{"formula": "Al4AuCu", "sg": "I4_1/amd", "xc": "r2SCAN, for the best-conducting or the mean polarisation", "lowest plasmon energy (best-conducting or mean polarization) [eV]": 2.04}
{"formula": "MnP-type iridium monosilicide", "case": "wavelength: 633, thickness: 10", "xc": "r2SCAN, for the best-conducting or the mean polarisation", "lowest plasmon energy (best-conducting or mean polarization) [eV]": 23.51}
{"formula": "Hg2Sr3", "sg": "P4/mbm", "xc": "r2SCAN, for the best-conducting or the mean polarisation", "lowest plasmon energy (best-conducting or mean polarization) [eV]": 4.00}
{"formula": "LiMg2In3", "sg": "Pmma", "xc": "r2SCAN, for the best-conducting or the mean polarisation", "lowest plasmon energy (best-conducting or mean polarization) [eV]": 11.60}
{"formula": "AuSr", "sg": "Pnma", "case": "wavelength: 633, thickness: 10", "xc": "PBEsol, for the best-conducting or the mean polarisation", "remark": "above a zero of ε1 at 0.63 eV that is too damped to count", "lowest plasmon energy (best-conducting or mean polarization) [eV]": 7.31}
{"formula": "NiAs-type scandium monotelluride", "xc": "r2SCAN+rVV10, for the best-conducting or the mean polarisation", "lowest plasmon energy (best-conducting or mean polarization) [eV]": 7.66}
{"formula": "GaInSr", "sg": "Pnma", "xc": "r2SCAN, for the best-conducting or the mean polarisation", "lowest plasmon energy (best-conducting or mean polarization) [eV]": 11.62}
{"formula": "RuSiTa", "sg": "Pnma", "xc": "r2SCAN, for the best-conducting or the mean polarisation", "remark": "above a zero of ε1 at 0.84 eV that is too damped to count", "lowest plasmon energy (best-conducting or mean polarization) [eV]": 23.38}